[rigid-ion Morse (force field)] α-PbO2-type TiO2, under uniaxial strain of -1% in the [001] direction: lowest optical phonon at the zone centre (negative if imaginary) = 219.0 cm⁻¹
[DFT-PBE] TaNb3N4 (Pmm2) (remark: doubtful: it includes the strain energy of another functional's geometry): formation energy = -1.16 eV per atom
[HSE06@PBE] Tl3SbS3 (R3m), under uniaxial strain of +2.25% in the [11-20] direction: computed smallest direct gap = 1.770 eV
[MACE-MPA-0 (machine-learned potential)] Cs2NaCrF6 (Fm-3m): bulk modulus = 35 GPa
[GW (G0W0 from PBEsol)] O3-NaScO2: computed band gap = 6.49 eV
[SevenNet-l3i5 (machine-learned potential)] MgZn2O3 (Imm2), +2% biaxial strain in the (001) plane: energy relative to the unstrained cell = 2.768 meV/atom, mean in-plane stress, positive in tension = 1.752 GPa
[PBE+U] titanite-type MnSi2O5: volume = 10.1 Å³ per atom
[DFT-PBEsol] Ba2SnTiO6 (P4/mmm), +3% biaxial (110) strain at constant perpendicular cell length: computed smallest direct gap = 2.329 eV